Simulation summary

## TiMnSb(100) [#129], 8.1 Å slab
PBEsol+DMFT results
largest lasting magnetic moment of any d shell in the paramagnetic regime: 1.286 μ_B
maximum equal-time d-shell moment: 2.312 μ_B
QP mass enhancement: 1.881

## HfPd6Al [#123], neutral palladium vacancy (V_Pd) (next to 2 Al, 2 Hf and 8 Pd), vs. pure elements, 32 atoms/cell
optPBE-vdW results
remark: doubtful: it includes the strain energy of another functional's geometry
E_form: 1.54 eV

## TaMnPt2 [#123], neutral manganese-on-tantalum antisite defect (Mn_Ta), cell size N_atoms = 32
r²SCAN results
average outward movement of the atoms coordinating the defect site: 0.011 angstrom
largest atomic shift in the host crystal: 0.044 angstrom

## ordered In0.25Ga0.75N [#25], neutral nitrogen vacancy (V_N) (next to 2 Ga and 2 In), vs. pure elements, 32 atoms/cell
HSE results
remark: doubtful: it includes the strain energy of another functional's geometry
E_form: 2.53 eV

## Sc2PBi [R-3m], (11-20) surface, 3.8 Å film
HISS results
remark: doubtful: this k-mesh is coarse for a metal
ionisation energy: 5.09 eV

## MoPt3 [I4/mmm]
r²SCAN results
DOS within ~0.4 eV of E_F: 0.743 states/eV per atom

## Cs3K3Te2SSe3 [#146]
SevenNet-0 (machine-learned potential) results
Voigt–Reuss–Hill shear modulus: 3.70 GPa
Young's modulus (Voigt–Reuss–Hill average): 9.57 GPa
highest Γ-point phonon frequency of the simulation cell: 383.5 cm-1
energy relative to the composition-weighted average of CsKTeSe and CsKSSe in their P3m1 forms: 1.706 meV per atom
VRH Poisson's ratio: 0.291
longitudinal sound velocity v_l (polycrystalline): 1.937 km s⁻¹

## NbO [#221], silicon atom occupying a niobium lattice site (Si_Nb), 1 in every 12 substituted
r²SCAN+SOC results
DOS within ~0.4 eV of E_F: 0.323 states/eV per atom

## Y2CrMoCSi2 [Cm]
r²SCAN results
a: 10.80 angstrom
cell length b: 3.769 angstrom
unit cell dimension c: 7.062 angstrom
D_calc: 5.590 g/cm³
nearest-neighbor distance averaged over all atoms: 2.264 angstrom
angle between the a and c axes of the conventional cell: 125.5 deg

## Sn5Te6 [#12], selenium atom occupying a tellurium lattice site (Se_Te) (site 1 of 2), 1 in every 18 substituted
r²SCAN results
DOS within ~0.4 eV of E_F: 0.469 states/eV per atom

## Pd4Zn2SnGe [#123], cadmium atom occupying a zinc lattice site (Cd_Zn) (8-fold site), 1 in every 8 substituted
r²SCAN results
substitution energy E_sub: 0.45 eV

## Zn4Hg4SeSTe6 [#8]
GGA-PBEsol results
energy relative to the composition-weighted average of Zn2Hg2STe3 and Zn2Hg2SeTe3 in their R3m forms: -0.242 meV per atom

## InSiS3 [#162]
HSE12s results
calculated energy band gap: 2.36 eV

## Ca4AgPd3Zn2 [#5]
r²SCAN+SOC results
DOS within ~0.4 eV of E_F: 0.431 states/eV per atom

## double perovskite La2ZnPtO6(010), 8.6 Å slab
HSE results
calculated energy band gap: 1.78 eV

## Cd4Hg2SeTe5 [#156]
optB88-vdW results
calculated gap between the highest occupied and lowest unoccupied levels: 0.000 eV

## D019 MoCo3 [P63/mmc]
GGA-PBEsol results
DOS within ~0.4 eV of E_F: 0.907 states/eV per atom
spin polarization around the Fermi energy: -1.27 %
maximum site-projected spin moment: 0.315 μ_B

## ScHf3Al8 [#156], neutral aluminum vacancy (V_Al) (site 2 of 4), cell size N_atoms = 36
HSE results
DOS within ~0.4 eV of E_F: 0.416 states/eV per atom

## C40 CrSi2, vanadium atom occupying a chromium lattice site, 1 in every 9 substituted
r²SCAN+rVV10 results
substitution energy E_sub: -0.50 eV

## CsFeI3 [#12]
HSE results
magnetization M: 0.80 μB per atom

## Co2Pt5Ni5 [#12], neutral cobalt vacancy (V_Co), vs. pure elements, 36 atoms/cell
r²SCAN+rVV10 results
remark: doubtful: it includes the strain energy of another functional's geometry
E_form: 1.60 eV

## Mg2SiTe4 [#121], neutral magnesium vacancy (V_Mg), vs. pure elements, 56 atoms/cell
LAK results
remark: doubtful: it includes the strain energy of another functional's geometry
E_form: 3.62 eV

## Mo2C [#162]
GGA-PBEsol results
DOS within ~0.2 eV of E_F: 0.641 states/eV per atom

## Mg3SnSe4 [#121]
PET-OMAD-S (machine-learned potential) results
C11: 50.38 GPa
C12: 37.56 GPa
C13: 35.25 GPa
C33: 50.39 GPa
C44: -2.62 GPa

## Ba2Zn2SeS3 [#6]
MACE-MPA-0 (machine-learned potential) results
Voigt–Reuss–Hill shear modulus: 10.57 GPa
Young's modulus (Voigt–Reuss–Hill average): 27.26 GPa
highest Γ-point phonon frequency of the simulation cell: 263.8 cm-1
energy relative to the composition-weighted average of BaZnSe2 and BaZnS2 in their P42/m forms: 0.903 meV per atom
VRH Poisson's ratio: 0.290
longitudinal sound velocity v_l (polycrystalline): 3.180 km s⁻¹

## Y2In3Al3N8 [#81], neutral indium-on-aluminum antisite defect (In_Al) (site 1 of 2), cell size N_atoms = 32
HSE results
average outward movement of the atoms coordinating the defect site: 0.206 angstrom
largest atomic shift in the host crystal: 0.212 angstrom

## Ba3CrO5 [#140], neutral barium vacancy (V_Ba) (8-fold site), cell size N_atoms = 36
r²SCAN+rVV10 results
total magnetic moment per cell: 6 μ_B
maximum site-projected spin moment: 1.351 μ_B

## TiTaPtAl3(010) [#38], 11.6 Å slab
r²SCAN results
electron work function: 4.24 eV

## Hf4In2BN(10-10) [#164], 8.6 Å slab
HISS results
DOS within ~0.2 eV of E_F: 0.436 states/eV per atom

## MnSi2(001) [#139], 14.6 Å slab
GGA-PBEsol results
surface formation energy: 2.26 J/m^2

## CaLaRh4In2(11-20) [#187], 6.8 Å slab
HSE results
remark: doubtful: it includes the strain energy of another functional's geometry
surface formation energy: 1.15 J/m^2

## Cs3NaLa2Ru2O12 [P-4m2]
SevenNet-l3i5 (machine-learned potential) results
highest Γ-point phonon frequency of the simulation cell: 679.4 cm-1
energy relative to the composition-weighted average of Cs2LaRuO6 and Na2LaRuO6 in their Fm-3m forms: -1.496 meV per atom